[r²SCAN] Zr2SeS2 (C2/c): permittivity at 633 nm (ε1) = -0.16, permittivity at 633 nm (ε2) = 6.4
[r²SCAN] HfNb2 (I4/mmm): permittivity at 633 nm (ε1) = -5.2, permittivity at 633 nm (ε2) = 19
[r²SCAN] Au2Ba3Si4 (C2/m): permittivity at 633 nm (ε1) = 1.1, permittivity at 633 nm (ε2) = 8.7
[r²SCAN] Al2Pd7Ba3 (R-3m): permittivity at 633 nm (ε1) = -0.34, permittivity at 633 nm (ε2) = 16
[r²SCAN] AuSr2 (Pnma): permittivity at 633 nm (ε1) = -9.3, permittivity at 633 nm (ε2) = 12
[r²SCAN] Au2Ca2Sr (Cmc21): permittivity at 633 nm (ε1) = -11, permittivity at 633 nm (ε2) = 9.7
[r²SCAN] Sn2AgPt9 (P4/mmm): permittivity at 633 nm (ε1) = -8.5, permittivity at 633 nm (ε2) = 36
[r²SCAN] Y4Ge2N (I4/mmm): permittivity at 633 nm (ε1) = 7.8, permittivity at 633 nm (ε2) = 14
[r²SCAN] Sc5HfN4 (C2/m): permittivity at 633 nm (ε1) = -1.6, permittivity at 633 nm (ε2) = 11
[r²SCAN] Pd8Au2Sn (C2/m): permittivity at 633 nm (ε1) = -9.4, permittivity at 633 nm (ε2) = 19
[r²SCAN] Ga2MgCa (Pnma): permittivity at 633 nm (ε1) = 0.53, permittivity at 633 nm (ε2) = 17
[r²SCAN] Al2Ag7Sr3 (R-3m): permittivity at 633 nm (ε1) = -15, permittivity at 633 nm (ε2) = 10